crystal & space group & case & functional & remark & result \\
\hline
AgPtB & P-3m1 & -3% uniaxial strain along [11-20], other dimensions held & HSE06 & doubtful: the cells may differ in a second way, such as a distortion that only some of them made, so their differences needn't come from the stated change & density of states within about 0.4 eV of the Fermi energy 0.316 states/eV per atom \\
AgCuSe$_2$ & No. 14 & - & r2SCAN & - & enthalpy of formation -0.1 eV/atom \\